First-principles data

| Compound | Method | Remark | 0 K thermochemical threshold energy [eV] |
|---|---|---|---|
| dipolar dissociation (DD) channel e⁻ + Sc(NCO)3 → [NCO]⁻ + [Sc(NCO)2]⁺ + e⁻ (gas phase) | B2GP-PLYP-D3(BJ)//ωB97X-D3(BJ) | not checked against measurements | 8.62 |
| the gas-phase dissociative electron attachment e⁻ + AlH → Al⁻ + H | r2SCAN-D4//ωB97X-D3(BJ) | not checked against measurements | 2.32 |
| H⁻ formation from gaseous FeH2(CO) by electron-induced ion-pair dissociation, leaving FeH(CO)⁺ | B2GP-PLYP-D3(BJ)//ωB97X-D3(BJ) | not checked against measurements; a ground state's spin is unsure | 8.93 |
| GeF3⁺ formation from gas-phase GeHF3 (e⁻ + GeHF3 → GeF3⁺ + H + 2e⁻) | B2GP-PLYP-D3(BJ)//ωB97X-D3(BJ) | not checked against measurements | 13.66 |
| dissociation of an isolated WH2F3 molecule into WH2F2 and F⁻ upon capture of a free electron | CCSD(T)//ωB97X-D3(BJ) | not checked against measurements; a ground state's spin is unsure | 1.39 |
| SiBr2I⁺ formation from gas-phase SiHBr2I (e⁻ + SiHBr2I → SiBr2I⁺ + H + 2e⁻) | r2SCAN-D4//ωB97X-D3(BJ) | not checked against measurements | 11.00 |
| dissociative electron capture by Ta(SH) to form Ta + SH⁻ in the gas phase | ωB97M-V//ωB97X-D3(BJ) | not checked against measurements; a ground state's spin is unsure; an atom's spin-orbit lowering may be too small | 0.92 |
| the gas-phase dissociative ionization e⁻ + SnBrI3 → SnI3 + Br⁺ + 2 e⁻ | ωB97M-V//ωB97X-D3(BJ) | not checked against measurements | 14.52 |